[PBEsol ΔSCF on r²SCAN+rVV10 geometries] α-cristobalite SiO2(101) with 4.9 single silanols per nm², C atom (in C2H6Ga; bonded to 3 H and Ga; one of 2 alike) of the adsorbed product of the step O-H* + GaMe3 → O-GaMe2* + CH4, coverage 0.61 per nm² (remark: its lab check passed, but had no case like this; the product may have lower forms): C 1s XPS peak position on a binding-energy scale zeroed at the adsorbate-free surface's vacuum level and calibrated with one measured line = 289.31 eV